DFT results

HSE03 predicts that rhombohedral WC2 in R-3m, No. 166 has a stiffness matrix element C13 of 271.0 GPa, a stiffness matrix element C33 of 652.5 GPa, a stiffness matrix element C44 of 91.60 GPa, a Poisson's ratio ν_H in the Hill approximation of 0.316, a longitudinal sound speed in the polycrystalline material of 6.866 km/s and an aggregate shear-wave velocity V_S of 3.563 km/s.

PBEsol predicts that B4P3As in I-42m (-1% uniaxial strain along [001]) (remark: doubtful) has a mean electronic dielectric constant ε_∞ of 9.560 and a long-wavelength refractive index n_∞ averaged over polarisation directions of 3.092.